Simulation summary

r2SCAN+rVV10 predicts that the CoSi (110) [P2_13]/Nb5Se4 (100) [I4/m] interface has an interface separation energy of 0.868 J m⁻², a shortest film–substrate distance of 2.27 angstrom and a contact potential difference Φ(CoSi) − Φ(Nb5Se4) of 0.958 eV.
r2SCAN+rVV10 gives the YMg (100) [Pm-3m]/CaGeN2 (001) [I-42d] interface (remark: this method failed a lab check: work of separation) an interface separation energy of 3.31 J m⁻².
r2SCAN+rVV10 gives the Pt (111)/rutile-structured SiO2 (110) interface (remark: this method failed a lab check: a work of adhesion's change between two substrates) a work of interfacial separation per unit area of 0.910 J m⁻², a work of adhesion (limited to the metal's work of cohesion) of 0.911 J m⁻² and a contact angle of 124 degrees.
r2SCAN+rVV10 predicts that the Nb2B3 (010) [Cmcm]/BaSiF6 (10-10) [R-3m] interface (remark: this method failed a lab check: work of separation) has an interface separation energy of 0.542 J m⁻².
r2SCAN+rVV10 gives the Ag (110) [Fm-3m]/NdScO3 (001) [Pnma] interface (remark: this method failed a lab check: work of separation) an interface separation energy of 0.992 J m⁻².
r2SCAN+rVV10 gives the Bi4Se3 (0001) [R-3m]/Al (111) [Fm-3m] interface an interface separation energy of 0.627 J m⁻², a shortest film–substrate distance of 2.95 angstrom and a contact potential difference Φ(Bi4Se3) − Φ(Al) of 0.347 eV.
r2SCAN+rVV10 predicts that the ScTaO4 (010) [P2/c]/BaWO4 (101) [I4_1/a] interface has an interface separation energy of 0.748 J m⁻², a shortest film–substrate distance of 2.12 angstrom and an interface dipole of 1.95 eV.
r2SCAN+rVV10 gives the Ag (111) [Fm-3m]/Ca2Si (011) [Pnma] interface, fit 2 (remark: this method failed a lab check: work of separation) an interface separation energy of 1.38 J m⁻².
r2SCAN+rVV10 predicts that the Mg2Ge (111) [Fm-3m]/BaF2 (111) [Fm-3m] interface has an interface separation energy of 1.14 J m⁻², a shortest film–substrate distance of 1.99 angstrom and an interface dipole of 1.55 eV.
r2SCAN+rVV10 predicts that the BaMoO3 (111) [Pm-3m]/MoSe2 (0001) [P6_3/mmc] interface (remark: this method failed a lab check: work of separation) has an interface separation energy of 1.47 J m⁻².
r2SCAN+rVV10 gives the Au (100) [Fm-3m]/SmSF (001) [P4/nmm] interface (remark: this method failed a lab check: work of separation) an interface separation energy of 0.889 J m⁻².
r2SCAN+rVV10 predicts that the CdSiAs2 (110) [I-42d]/RbSmSe2 (10-11) [R-3m] interface has an interface separation energy of 0.400 J m⁻², a shortest film–substrate distance of 2.34 angstrom and an interface dipole of 1.76 eV.
r2SCAN+rVV10 predicts that the Ho2O3 (100) [Ia-3]/TaON (100) [P2_1/c] interface has an interface separation energy of 1.68 J m⁻², a shortest film–substrate distance of 1.80 angstrom and an interface dipole of -0.517 eV.
r2SCAN+rVV10 predicts that the HfZrO4 (001) [P2_1] [ferroelectric hafnia (100)]/PtS (101) [P4_2/mmc] interface has an interface separation energy of 1.35 J m⁻², a shortest film–substrate distance of 2.13 angstrom and an interface dipole of 0.288 eV.
r2SCAN+rVV10 gives the Y2BiO2 (001) [I4/mmm]/LiF (100) [Fm-3m] interface (remark: this method failed a lab check: work of separation) an interface separation energy of 0.206 J m⁻².
r2SCAN+rVV10 predicts that the Ni3Se2 (01-12) [R32]/MgB7 (010) [Imma] interface (remark: this method failed a lab check: work of separation) has an interface separation energy of 2.31 J m⁻².